Lu2LaIn5Ga4 (space group Pmm2), neutral In vacancy (site 2 of 5), 24-atom cell
functional: GGA-PBEsol
average outward displacement of the defect's nearest neighbors: -0.096 Å
max. displacement of host atoms: 0.534 Å

rhombohedral W₂S₃Se (space group R3m), neutral tungsten-site vacancy (next to 6 S), supercell size: 24 atoms
functional: r2SCAN+D3(BJ)
average outward displacement of the defect's nearest neighbors: 0.028 Å
max. displacement of host atoms: 0.105 Å

rhombohedral Sb₂S₃ (space group R-3m), neutral sulfur-site vacancy (3-fold site), 35-atom simulation cell, -0.5% equibiaxial strain parallel to (0001)
functional: PBE+D3(BJ)
average outward displacement of the defect's nearest neighbors: -0.126 Å
max. displacement of host atoms: 0.146 Å

hexagonal WTiSe₂Te₂ (space group P-6m2), neutral antisite selenium on the tellurium sublattice, supercell size: 24 atoms
functional: rev-vdW-DF2
average outward displacement of the defect's nearest neighbors: -0.052 Å
max. displacement of host atoms: 0.054 Å